Computed values

Within PBEsol, MoW₅ (0 1 0) in Cmmm, No. 65 (slab thickness = 6.8 Å) (remark: doubtful: it includes the strain energy of another functional's geometry) is found to have a surface energy of 3.64 J/m2. CoHfNiSi₂ (1 0 0) in I-4m2, No. 119 (slab thickness = 3.7 Å) was studied in PBE, where its surface energy equals 2.08 J/m2. Hg₂Mg (1 0 0) in I4/mmm, No. 139 (slab thickness = 3.9 Å) was studied in PBEsol (remark: doubtful: it includes the strain energy of another functional's geometry), where its surface energy equals 0.63 J/m2. face-centered cubic titanium (1 1 0) (slab thickness = 10.0 Å) was studied in rev-vdW-DF2 (remark: doubtful: it includes the strain energy of another functional's geometry), where its surface energy equals 2.08 J/m2. When Ti (phase not stated) is measured, the mean surface energy is 1.7 J/m² (high temperature, printed temperature unit doubtful). Ni₄TiW (1 0 0) in C2/m, No. 12 (slab thickness = 3.9 Å) was studied in revPBE (remark: doubtful: it includes the strain energy of another functional's geometry), where its surface energy equals 2.49 J/m2. The (111) surface of YPb3 in Pm-3m (11.3 Å film) was studied in PBE, where its surface energy equals 0.40 J/m2. perovskite sodium zinc fluoride (0 0 1) (slab thickness = 10.8 Å) was studied in PBEsol, where its surface energy equals 0.50 J/m2. phenacite-type germanium nitride (0001) (slab thickness = 4.7 Å) was studied in PBEsol+D3(BJ) (remark: doubtful: it includes the strain energy of another functional's geometry), where its surface energy equals 2.41 J/m2. Within PET-MAD-S 1.6 (machine-learned potential), the (100) surface of CdZn4STe4 in Imm2 (4.3 Å film) is found to have a surface energy of 0.29 J/m2. InNi₂Sb (1 0 0) in Pmn2₁, No. 31 (slab thickness = 5.7 Å) was studied in PBE, where its surface energy equals 1.06 J/m2. Within PBEsol, the (100) surface of In3Ga2AlP6 in C2 (12.0 Å film) is found to have a surface energy of 0.74 J/m2. Within PET-OMat-S (machine-learned potential), orthorhombic platinum silicide (1 0 0) in Pnma, No. 62 (slab thickness = 5.6 Å) is found to have a surface energy of 1.30 J/m2. fcc cobalt (0 0 1) (slab thickness = 14.0 Å) was studied in PBEsol, where its surface energy equals 2.92 J/m2. In the lab, Co (Fm-3m) shows a mean surface energy of 2.282 J/m² (high temperature, near melting point). Within PBE, nickel oxide (0 0 1) in Fm-3m, No. 225 (slab thickness = 12.6 Å) (remark: not the ground state; doubtful: the run may have ended in a false, metastable or unconverged electronic or spin state) is found to have a surface energy of 0.67 J/m2. GeO₄Sn (0 1 0) in Cmmm, No. 65 (slab thickness = 10.0 Å) was studied in rigid-ion Morse (force field), where its surface energy equals 1.95 J/m2. The (10-10) surface of wurtzite ZnTe in P63mc (3.7 Å film) was studied in MACE-MPA-0 (machine-learned potential), where its surface energy equals 0.15 J/m2. Experiment gives ZnTe (F-43m) a surface energy of 0.56 J/m² ((110) face, fracture energy, fracture experiments).